DFT results

Task: estimate the OFR2 result for Ti4IrAu intermetallic (P4/mmm) (remark: doubtful: it includes the strain energy of another functional's geometry).
Answer: formation energy from the elements -0.5 eV per atom

Q: What does DFT (PBEsol) give for the gold copper antimonide Au2CuSb4 (R-3m)?
A: The formation energy from the elements is 0.0 eV per atom.

Q: What does DFT-LDA give for Ti3WRu3Co intermetallic (P4mm) (remark: doubtful)?
A: The formation energy from the elements is -0.5 eV per atom.

Task: estimate the MS-PBEl result for IrCo4Ni (P3m1) (remark: doubtful: it includes the strain energy of another functional's geometry).
Answer: formation energy from the elements 0.0 eV per atom

Q: What does DFT (PBEsol) give for potassium astatide (P6_3/mmc)?
A: The formation energy from the elements is -1.4 eV per atom.

Q: What does HSE06 hybrid DFT give for Na2Cd2GeSn (P-6m2)?
A: The formation energy from the elements is -0.1 eV per atom.

Q: What does DFT (PBEsol) give for CoNiAuAgSn4 (Cm)?
A: The formation energy from the elements is -0.2 eV per atom.

Q: What does DFT (PBEsol) give for Ir4Rh2NiAl7 (C2/m)?
A: The formation energy from the elements is -0.9 eV per atom.

Q: What does r2SCAN meta-GGA give for Rh3Ag2In intermetallic (P4/mmm)?
A: The formation energy from the elements is 0.1 eV per atom.

Task: estimate the r2SCAN+D3(BJ)-ATM result for the zirconium tantalum carbide Zr2TaC2 (C2/c).
Answer: formation energy from the elements -0.9 eV per atom

Task: estimate the r2SCAN meta-GGA result for TiNb2Mn3 intermetallic (P4/mmm).
Answer: formation energy from the elements 0.0 eV per atom

Task: estimate the PET-MAD-S 1.6 (machine-learned potential) result for BaCdNH (P6_3mc).
Answer: formation energy from the elements -0.3 eV per atom

Task: estimate the DFT (PBEsol) result for Ti5Rh3 intermetallic (Im-3m).
Answer: formation energy from the elements -0.6 eV per atom

Task: estimate the r2SCAN meta-GGA result for Pt3Ni3GeSi2 (I-4m2).
Answer: formation energy from the elements -0.5 eV per atom

Q: What does SevenNet-0 (machine-learned potential) give for Nb6C5S (P-31m)?
A: The formation energy from the elements is -0.5 eV per atom.

Task: estimate the TPSS result for the indium copper lead sulfide InCuPbS3 (Cmcm) (remark: doubtful: it includes the strain energy of another functional's geometry).
Answer: formation energy from the elements -0.4 eV per atom